DFT results

the (100) perovskite BaZrS3 surface (14.2 Å slab) was studied in PBEsol, where its VBM depth below vacuum equals 5.96 eV.
Within PBEsol, the (001) surface of SrZrO3 in Pnma (8.6 Å film) is found to have a calculated smallest valence-to-conduction band gap at the same k-point of 3.551 eV.